{"formula": "CePt2Al3", "sg": "P6/mmm", "xc": "HSE", "theoretical Eg [eV]": 0.00}
{"formula": "Fe3B", "sg": "Pnma", "case": "+0.5% axial strain in the [001] direction", "xc": "PBEsol+DMFT", "theoretical Eg [eV]": 0.00}
{"formula": "HfSTe", "sg": "F-43m", "xc": "HSE", "theoretical Eg [eV]": 0.34}
{"formula": "ZrIr7", "sg": "Fm-3m", "xc": "HSE", "theoretical Eg [eV]": 0.00}
{"formula": "SrCaP4", "sg": "C2", "case": "at 1 GPa", "xc": "HSE", "theoretical Eg [eV]": 0.00}
{"formula": "L12 TaRh3", "sg": "Pm-3m", "xc": "HSE", "theoretical Eg [eV]": 0.00}
{"formula": "Al2LiAgO4", "sg": "P-6m2", "xc": "r²SCAN", "theoretical Eg [eV]": 2.49}
{"formula": "InAu2Sb", "sg": "P4/mmm", "xc": "HSEsol", "theoretical Eg [eV]": 0.00}